Q: What does r²SCAN+rVV10 give for rutile TiO2 with 1 Zn for Ti and 2 Ta for Ti in 16 formula units (lowest arrangement found, stress-free, space group Cm) (remark: not checked against measurements; the rutile cell can't hold a distortion that may lower it)?
A: The greatest distance of any O atom from its ideal site is 0.12 angstrom.

Q: What does r²SCAN+rVV10 give for perovskite SrHfO3 with 2 K for Sr and 1 O vacancy in 8 formula units (lowest arrangement found, stress-free, space group Pm) (remark: not checked against measurements)?
A: The greatest distance of any O atom from its ideal site is 0.43 angstrom.